Computed values

At the PBEsol level, Au6InSn [Cmmm] shows a bulk modulus K of 126 GPa. According to PET-OMat-S (machine-learned potential), Sn2BaRb2Se4 [C2/m] has a bulk modulus K of 17 GPa. According to PET-OMat-S (machine-learned potential), Ni7Pt2Pd2 [C2/m] has a bulk modulus K of 197 GPa. According to r2SCAN, Al3Ir3Si [R-3m] has a bulk modulus K of 214 GPa.